formula & space group & case & theory & result \\
\hline
Cu3TeS3Br & R3m & element: Cu & PBEsol, harmonic & PBEsol frequency of the lowest zone-center optical mode (imaginary shown as negative) 64 cm-1; highest zone-centre vibrational frequency in PBEsol neglecting LO–TO splitting 341 cm-1; lowest phonon frequency at cell-doubling q-points (PBEsol, negative if imaginary) 33 cm-1; PBEsol frequency of the most unstable phonon mode (negative, or 0 if no mode is unstable) 0 cm-1; maximum phonon frequency (PBEsol) 352 cm-1; average phonon wavenumber in GGA-PBEsol 165 cm-1 \\
RbLi2LaF6 & P4/mmm & - & HSE06 hybrid DFT & calculated E$_{g}$^dir 8.05 eV \\
rhombohedral Li-Ca-Al compound LiCa$_{2}$Al$_{3}$ & R-3m & - & phonons alone in r²SCAN, at 300 K & electron MFP at room temperature from r²SCAN 6.8 nm \\
monoclinic potassium beryllium arsenide (KBeAs) & C2/m & - & HSE06 hybrid DFT & E$_{form}$ -0.49 eV atom⁻¹ \\